Simulation summary

| formula | theory | remark | result |
|---|---|---|---|
| gas-phase reaction Co(EtCp)2 + NH3 → Co(EtCp)(NH2) + EtCpH | transition-state theory on r²SCAN-D4//PBE0-D3(BJ) | not checked against measurements; the saddle lies below the separated products; a ground state's spin is unsure; the products need a change of spin; the barrier from the reactants' complex may be much higher | log10 of the rate per molecule in s⁻¹ under 100 Pa of the co-reactant (200 °C) -10.3; log10 of the rate per molecule in s⁻¹ under 100 Pa of the co-reactant (300 °C) -8.2; log10 of the rate per molecule in s⁻¹ under 100 Pa of the co-reactant (400 °C) -6.6 |
| electron-impact fragmentation of AsOF gas into the cation AsO⁺ and the atomic anion F⁻ | PBE0-D3(BJ)//ωB97X-D3(BJ) | not checked against measurements | thermochemical threshold energy at 0 K 10.00 eV |